We ran DFT (r2SCAN) on hydrogen interstitial defect in a-In-Si-O, In/Si = 14/1 (mean across samples, E_F at CBM, reservoir ½H₂) (remark: a learned potential made the glass; the activation energy is too high, to judge by measurements on In-Ga-Zn oxides) and found that its formation plus migration energy for long-range diffusion, from the lowest-energy site, charge state +1 is -0.36 eV.

When a Si₂Ge≡Ge• centre near the SiO₂/relaxed Si₀.₅Ge₀.₅(001) interface (0.5 Å into the Si0.5Ge0.5 from interface 2, total charge +1, reaction: Ge-H + H on an anion → bare Ge + H2) is calculated with hybrid DFT (HSE06) (remark: one path at one site in one model; this method missed its lab check), the E_IS relative to isolated DB⁰ + H₂(g) + h⁺ at the Si₀.₅Ge₀.₅ VBM is 0.07 eV, the activated-complex energy relative to an isolated uncharged dangling bond, H₂ in vacuum and a hole at the Si₀.₅Ge₀.₅ valence-band top is 0.50 eV and the E_final − [E(isolated DB⁰) + E(H₂, gas) + E(h⁺ at Si₀.₅Ge₀.₅ VBM)] is 0.30 eV.

When Ag at the Σ5 (001) twist grain boundary in fcc Rh (1.38 solute atoms per nm²) is calculated with DFT (r2SCAN) (remark: this method missed its lab check), the min. E_seg, E(most stable segregation site) − E(most stable site in bulk Rh) is -0.71 eV.

When the *SiH₃N(C(CH₃)(NCH(CH₃)₂))(CH(CH₃)₂) → *iPr-amd + *SiH₃ step on copper (111) (iPr-amd: N,N'-diisopropylacetamidinate) is calculated with RPBE//rev-vdW-DF2, the apparent activation energy relative to the gas-phase reactant is 1.91 eV.

We ran r2SCAN+rVV10 on a single Zn adatom on bare TiC(100) and found that its adatom–C bond length (shortest) at the lowest-barrier diffusion transition state is 2.97 Å, its transition-state height above the clean surface's topmost atom, for the lowest-barrier hop is 2.53 Å, its Bader charge at the transition state of the lowest-barrier hop is 0.01 e and its magnitude of the adatom's Hirshfeld spin moment at the transition state of the lowest-barrier hop is 0.00 Bohr magnetons.

We ran DFT (r2SCAN) on one additional Ar atom incorporated in an amorphous Ta₃₆Si₁₄N₅₀ matrix (results from individual cells averaged) (remark: not checked against measurements; one hop may have a higher saddle; the glass itself settled at a site, which makes this unsure; the chain of hops may not join up in DFT; leaves out a cell with no converged saddle; a learned potential made the glass) and found that its zero-point vibrational correction to E_a for diffusion is -0.01 eV.

When an H atom (of a hydroxyl; nearest O at 0.989 and 1.76 Å; its O has Ga at 1.92 Å (which has 4 O), In at 2.15 Å (6 O)) at an O vacancy holding two H (charge +2; as one H on metal and a hydroxyl; the missing O was bonded to 1 In, 1 Ga and 1 Zn; nearest metals Ga at 1.7 Å, In at 2.3 Å, Zn at 2.4 Å, In at 3.3 Å and Zn at 3.4 Å) in a-InGaZnO (In:Ga:Zn = 2:1:2) is calculated with DFT (r2SCAN) (remark: such values missed their lab check, which had only other elements; a learned potential made the glass), the ²H C_Q is 0.220 MHz and the η (EFG) is 0.09.

When the HF-assisted hydrolysis of the B–F bond of [BF₃-F]⁻ in aqueous solution (1 M etchant, +3 explicit H2O, direct reaction, no adduct formed) is calculated with DLPNO-CCSD(T)/CBS//B3LYP-D4 plus ωB97M-V/SMD solvation (remark: this method missed its lab check; the change with temperature is unreliable), the per-bond log10 TST rate (rate in s⁻¹) for 1 M etchant at T = 80 °C is -9.7.

We ran LAK on r2SCAN geometries on a Zn atom (bonded to 5 O; 3.71 Å from the defect) at interstitial H (charge -1; as H on metal; nearest metals Zn at 1.6 Å, In at 1.8 Å, Zn at 2.3 Å, Zn at 3.3 Å and In at 3.4 Å) in a-In-Zn-O (cation ratio In:Zn = 1:2) (remark: such values missed their lab check; a learned potential made the glass; usually not the lowest form at this charge; the sign means little, as η is near 1) and found that its ⁶⁷Zn quadrupole coupling C_Q (eQV_zz/h) is -25.2 MHz.

When the magnesium–magnesium complex (Mg(Si)–Mg(Si)) in 4H-SiC (4H polytype, charge 0, spin 2, on the hexagonal site of Si and the quasi-cubic site of Si, about C1 symmetry, nucleus: Mg with 4 C at 2.05 to 2.15 Å, part of the defect, 2.09 Å from the atom with the most spin) is calculated with r2SCAN on HSE06 geometries (remark: a state with opposed spins is lower; the ground state is unsure), the e²qQ/h for ²⁵Mg is -12.5 MHz and the site spin magnetisation (Voronoi-cell integration) is 0.077 electrons.

We ran DD-RSH-CAM on a phosphorus interstitial defect in ordered GeSe₀.₇₅S₀.₂₅ [#2] (ordered phase of the alloy) (remark: a lower state may be missing; a further charge may be stable; this method missed its lab check) and found that its lower limit of the stable charge states is -1 e.

When diamond-structure Ge (Fd-3m) in which Cd replaces 1.56% of the atoms (N_Cd = 6.8×10²⁰ cm⁻³) (periodic dopants in the neutral charge state, undoped r2SCAN lattice vectors, spin-orbit effects omitted, bottom of the conduction band taken at L) is calculated with HSE06 on r2SCAN geometries (remark: not checked against measurements), the rms hole–impurity matrix element times supercell volume at momentum transfer 0.55 Å⁻¹, 0.38 eV from the band edge is 200 eV Å³.

We ran DFT (r2SCAN) on a Ga atom (bonded to 4 O; 3.56 Å from the defect) at interstitial H (charge -1; as H on metal; nearest metals Zn at 1.6 Å, Zn at 1.8 Å, Zn at 2.7 Å, Zn at 3.0 Å and Ga at 3.1 Å) in amorphous In-Ga-Zn oxide (In:Ga:Zn = 1:1:4) (remark: such values missed their lab check; a learned potential made the glass; usually not the lowest form at this charge) and found that its C_Q (e²qQ/h) of ⁷¹Ga is -11.8 MHz and its η (EFG) is 0.39.

We ran LC-ωPBE-D3(BJ)/SMD//B3LYP-D4 with no outer waters on the aqueous conversion of [La(SO4)2(H2O)7]⁻ (capped square antiprismatic, singlet, ligand bound by 2 sulfuryl O) to [La(SO4)2(H2O)5]⁻ (capped trigonal prismatic, singlet, ligand bound by 2 sulfuryl O) (balanced by liquid water; ligand, in any protonation state: sulfate) (remark: not checked against measurements) and found that its standard ΔG at 25 °C is -13.0 kJ mol⁻¹.

We ran DLPNO-CCSD(T)/CBS//B3LYP-D4 plus ωB97M-V/SMD solvation on the SiH(NH₂)₂-H cluster (H-rich nitride or polysilazane model) with its Si-H bond oxidized by HO₂⁻ in water (3 extra explicit H2O, [etchant] = 1 M, multistep oxidation pathway) (remark: this method missed its lab check; probably overstates the barrier, as another protonated group would leave first) and found that its largest free energy barrier at 25 °C measured from the reactants or any preceding minimum is 70.6 kJ mol⁻¹ and its per-bond log10 TST rate (rate in s⁻¹) for 1 M etchant at T = 25 °C is 0.4.

We ran HSE06 on r2SCAN geometries on an O atom (bonded to 2 In and 2 Zn; 2.92 Å from the defect) at interstitial H (charge -1; as H on metal; nearest metals Zn at 1.6 Å, Ga at 1.8 Å, In at 3.1 Å, In at 3.3 Å and In at 3.3 Å) in a-InGaZnO (In:Ga:Zn = 3:1:1) (remark: such values missed their lab check; a learned potential made the glass; usually not the lowest form at this charge) and found that its ¹⁷O NMR quadrupolar coupling parameter C_Q is 2.33 MHz.